DFT results

GFN1-xTB (tight binding) gives cooperite (platinous sulfide) ((001)-plane biaxial strain: +1.5%, cell clamped out of plane) (remark: doubtful: it relaxed to a cell whose proportions differ from the given one's by over 8%) a calculated band gap of 0.00 eV. In experiments on unstrained PtS (P42/mmc), the optical gap is 0.8 eV (298 K). LAK gives SrAl2ZrO6 (#123) a calculated smallest direct gap of 2.807 eV. DFT (PBEsol) predicts that CaLaRu2O6 (#225) (remark: doubtful: it includes the strain energy of another functional's geometry) has a formation energy of -1.90 eV/atom. revPBE gives ordered In0.5Al0.5N (#156) ((0001)-plane biaxial strain: +1%) a mean electron effective mass of 0.14 m_e. GFN1-xTB (tight binding) gives rock-salt germanium carbide ((001)-plane biaxial strain: -3%) (remark: without LO-TO splitting) a highest zone-center phonon frequency of 62 cm-1. DFT (PBE) predicts that rhombohedral nickel(III) fluoride (#167) has a net magnetic moment of 0.25 μB/atom. DFT (PBEsol) predicts that indium orthoniobate (InNbO4) (#115) (at a pressure of 4 GPa) has a calculated smallest direct gap of 2.382 eV. DFT (PBEsol) predicts that In3AlN4 (Pm) (+0.75% biaxial strain in the (100) plane) has a hole mass (harmonic mean over directions) of 0.163 m_e, an energy relative to the unstrained cell of 1.213 meV/atom and a mean in-plane stress, positive in tension of 2.084 GPa.